amorphous form of InGaZnO4, Ga atom (neighbours O at 1.79, 1.83 and 1.88 Å; H at 1.64 Å; nearest metal Ga at 2.94 Å; 1.64 Å from the defect) at an O vacancy holding one H (charge -1; as H on metal; the missing O was bonded to 1 In, 2 Ga and 1 Zn; nearest metals Zn at 1.8 Å, Ga at 2.2 Å, Ga at 2.4 Å, In at 2.5 Å and Ga at 2.9 Å)
functional: r²SCAN
remark: not checked against measurements; a learned potential made the glass; it may ionize in a larger cell; metals trap two of the electrons, and in HSE06 such forms are almost never as stable as charge +1; includes a lasting rearrangement of the glass; without the cell's charged background, about 0.2 eV higher per unit of positive charge; with the core hole its sign may differ
initial-state Ga 1s binding-energy shift (relative to its element's mean in the defect-free film): 0.22 eV
initial-state Ga 1s binding-energy shift (relative to the same atom without the defect): 0.07 eV